Simulation summary

Calculations on a 2D slab of thallium aluminum bromide (TlAlBr₄) in #12 (1L nanosheet) with vdW-DF-cx yield an electron affinity (EA) of 3.58 eV.
Experimentally, AlN (wurtzite, P63mc) has an electron affinity of 1.9 eV (298 K). Calculations on the (101̄0) surface plane of wurtzite aluminum nitride in #186 (film 10.7 angstroms in thickness) with HSE06@PBE yield an electron affinity (EA) of 2.56 eV.
In experiments on SiO2 (amorphous), the electron affinity is 0.9 eV (298 K). Calculations on the (101) surface plane of stishovite (silicon dioxide) (film 4.5 angstroms in thickness) with HSE06@PBE yield an electron affinity (EA) of 1.76 eV.
Calculations on the (112̄0) surface plane of Ga₂PAs in #156 (film 4.0 angstroms in thickness) with PBEsol yield an electron affinity (EA) of 3.82 eV.
Calculations on the (112̄0) surface plane of In₂AsSb in #156 (film 6.8 angstroms in thickness) with PBE yield an electron affinity (EA) of 4.21 eV.
Calculations on the (100) surface plane of hafnium titanate (HfTiO₄) in #113 (film 9.4 angstroms in thickness) with PBEsol yield an electron affinity (EA) of 4.63 eV.
With HSE06@PBE, we obtain for the (110) surface of zinc-blende SnC in F-43m (3.6 Å film, hydrogen-capped) an electron affinity (EA) of 1.74 eV.
Calculations on the (010) surface plane of magnesium zinc oxide (MgZnO₂) in #8 (film 6.5 angstroms in thickness) with LDA yield an electron affinity (EA) of 3.80 eV.
With PBEsol+D3(BJ), we obtain for a 2D slab of BiSbSeTe₂ in #160 (layer count 2) (remark: doubtful) an electron affinity (EA) of 4.92 eV.
When BN (cubic, F-43m) is measured, the electron affinity is -0.3 eV. With rSCAN, we obtain for a sheet of r-BN in R3m (5 layers) (remark: doubtful) an electron affinity (EA) of 1.21 eV.
With optB88-vdW, we obtain for the (112̄0) surface plane of cesium hexafluoroantimonate (CsSbF₆) in #148 (film 3.8 angstroms in thickness) an electron affinity (EA) of 4.85 eV.
With SCAN, we obtain for a 2D slab of hafnium trisulfide (HfS₃) an electron affinity (EA) of 4.82 eV.